{"formula": "HgZn8(OH)Se8Cl", "sg": "P21/m", "xc": "HSE06+D3", "calculated least direct gap [eV]": 2.00, "calculated band gap with spin-orbit coupling [eV]": 1.95, "density [g/cm³]": 5.53, "energy above competing phases [meV/atom]": 44}
{"formula": "tetragonal CaGeNi", "sg": "P4/nmm", "xc": "r²SCAN", "net moment [μB per atom]": 0.00}
{"formula": "monoclinic BeMgNaScSe5Zn", "sg": "Pm", "xc": "HSEsol", "calculated band gap [eV]": 2.22}
{"formula": "Mn2Fe3", "sg": "C2/c", "xc": "r²SCAN", "energy of the cheapest swap of two unlike atoms [eV]": -0.09}